DFT results

Experiment gives CaNi5 (P6/mmm) a density of 6.61 g/cm³ (CaCu5 type, calculated from lattice parameters). At the r²SCAN level, hexagonal CaNi$_5$ [P6/mmm] shows a density of 6.90 g/cm³, a formation energy ΔE$_{cp}$ relative to the most competing phases of 1 meV per atom, an atomisation energy per atom of 4.30 eV/atom and a D(E$_F$) of 0.87 per eV per atom. According to HSE06+D3, hexagonal K$_7$AsS$_2$ [P6$_3$/mmc] has a formation energy from the elements of -0.9 eV/atom. At the r2SCAN+U level, BiCr8TiSn7As7O48 [C2] (remark: the magnetic order is undecided) shows a net spin moment of 0.1 μB per atom. According to r²SCAN, tetragonal LaCuGeN [P4/nmm] has a formation energy from the elements of -0.9 eV/atom. According to LDA, a hexagonal Ni$_6$GeP$_2$(11$\bar{2}$2) slab [P$\bar{6}$2c] (spin polarization neglected) has a surface energy σ of 1.5 J/m². According to r2SCAN+rVV10, Li2MgBr4 [Fmmm] has a G of 18 GPa and a Young's modulus E of 45 GPa. According to r²SCAN, a cubic dizirconium carbide(211) slab [Fd$\bar{3}$m] has a surface energy σ of 2.3 J/m². At the r²SCAN level, tetragonal ScHfSb [I4/mmm] shows a density of 8.42 g/cm³, a formation energy ΔE$_{cp}$ relative to the most competing phases of 33 meV per atom, an atomisation energy per atom of 5.07 eV/atom and a D(E$_F$) of 0.92 per eV per atom.